{"compound": "cubic TiNiSn (110) grown on orthorhombic MgTi2O5 (001)", "method": "r²SCAN+rVV10", "work of separation per unit area [J/m2]": 1.80, "smallest cross-interface atomic separation [Å]": 1.89, "interface dipole [eV]": 0.397}
{"compound": "tetragonal Bi2O2Te (103) grown on rhombohedral InGaZnO4 (11-20)", "method": "r²SCAN+rVV10", "work of separation per unit area [J/m2]": 0.939, "smallest cross-interface atomic separation [Å]": 1.94, "interface dipole [eV]": -0.453}
{"compound": "tetragonal Zr3Ge (100) grown on fcc Al (100)", "method": "r²SCAN+rVV10", "work of separation per unit area [J/m2]": 3.05, "smallest cross-interface atomic separation [Å]": 2.62, "junction contact potential [eV]": -0.717}
{"compound": "P4/nmm SnO(001) on I-42d MgSiAs2(001)", "method": "r²SCAN+rVV10", "work of separation per unit area [J/m2]": 0.423, "smallest cross-interface atomic separation [Å]": 2.50, "interface dipole [eV]": -0.877}
{"compound": "tetragonal Sr3SiO5 (101) grown on tetragonal BPO4 (100)", "method": "r²SCAN+rVV10", "work of separation per unit area [J/m2]": 1.57, "smallest cross-interface atomic separation [Å]": 1.35, "interface dipole [eV]": -2.79}
{"compound": "tetragonal Si3Ge (112) [diamond structure (110)] grown on tetragonal CuInS2 (110)", "method": "r²SCAN+rVV10", "work of separation per unit area [J/m2]": 2.04, "smallest cross-interface atomic separation [Å]": 2.23, "interface dipole [eV]": 0.151}
{"compound": "P21/c SrBiO3(10-1) on P-4m2 AlInAs2(112) [zincblende (110)], fit 4", "method": "r²SCAN+rVV10", "work of separation per unit area [J/m2]": 1.93, "smallest cross-interface atomic separation [Å]": 1.74, "interface dipole [eV]": -0.550}
{"compound": "cubic Na2S (111) grown on cubic Si (100), coincidence cell 2", "method": "r²SCAN+rVV10", "work of separation per unit area [J/m2]": 0.757, "smallest cross-interface atomic separation [Å]": 2.25, "interface dipole [eV]": -3.09}
{"compound": "tetragonal HgCdTe2 (001) [zincblende (100)] grown on orthorhombic SrSi6N8 (100)", "method": "r²SCAN+rVV10", "work of separation per unit area [J/m2]": 0.643, "smallest cross-interface atomic separation [Å]": 2.05, "interface dipole [eV]": -0.987}
{"compound": "cubic AcH2 (110) grown on tetragonal PbTiO3 (100)", "method": "r²SCAN+rVV10", "remark": "this method failed a lab check: work of separation", "work of separation per unit area [J/m2]": 2.28}
{"compound": "cubic InSb (110) grown on orthorhombic AlTaO4 (010)", "method": "r²SCAN+rVV10", "work of separation per unit area [J/m2]": 0.466, "smallest cross-interface atomic separation [Å]": 2.38, "interface dipole [eV]": -0.0959}
{"compound": "orthorhombic Li2PdO2 (001) grown on trigonal CaCd2P2 (0001)", "method": "r²SCAN+rVV10", "work of separation per unit area [J/m2]": 0.932, "smallest cross-interface atomic separation [Å]": 2.35, "interface dipole [eV]": -0.984}